Computed values

Zn diffusion along the (21-31) twin boundary in hcp Ru was studied in PBEsol (remark: the same calculation in r2SCAN missed its lab check), where its diffusion barrier of the Zn_RuV_Ru pair along [-12-1-3] equals 1.95 eV, its migration barrier of the pair of substitutional Zn and a vacancy on Ru sites (in the plane, perpendicular to [-12-1-3]) equals 1.95 eV, its barrier to zinc migration by an interstitial or interstitialcy mechanism along [-12-1-3] equals 1.42 eV and its migration barrier of the Zn interstitial or interstitialcy (in the plane, perpendicular to [-12-1-3]) equals 1.93 eV.